| Formula | Space group | System | Method | Remark | Result |
|---|---|---|---|---|---|
| triclinic CsKSb$_2$SSe$_3$ | #1 | (001) biaxial strain, ε$_∥$ = -2.25%, ε$_⊥$ = 0 | CAM-B3LYP | - | calculated E$_g$ 4.80 eV |
| tetragonal SrCaLa$_2$Pt intermetallic | #123 | - | DFT (PBEsol) | - | B$_0$ 38 GPa |
| trigonal Sc$_2$GaAlN$_4$ (scandium gallium aluminum nitride) | #156 | - | DFT (PBEsol) | - | static dielectric constant 12.0 |
| orthorhombic CaLuRh$_2$ intermetallic | #65 | - | DFT (PBEsol) | - | density of electronic states g(E) within roughly 0.4 eV on either side of the Fermi level 0.367 states/eV per atom; highest Γ-point phonon frequency of the simulation cell 236.1 cm^-1 |
| tetragonal FeCuP (iron copper phosphide) | #129 | - | DFT (PBEsol) | - | wavenumber of the lowest-lying optical phonon at the Brillouin zone centre (negative if imaginary) 76.52 cm^-1 |
| orthorhombic Ti$_6$Nb$_2$VZn$_3$ intermetallic | #65 | (001) biaxial strain, ε$_∥$ = +2.4%, ε$_⊥$ = 0 | r²SCAN+SOC | - | density of electronic states g(E) within roughly 0.4 eV on either side of the Fermi level 1.318 states/eV per atom; strain energy per atom 15.28 meV per atom; ⟨σ$_∥$⟩ (tension positive) 5.887 GPa |
| cubic Ti$_3$TaN (titanium tantalum nitride) | #221 | - | DFT (r2SCAN) | without LO-TO splitting | highest Γ-point phonon frequency 578 cm^-1 |
| monoclinic Ru$_2$CoNi$_2$ intermetallic | #12 | - | DFT (r2SCAN) | doubtful | volume per atom 12.1 Å³ per atom |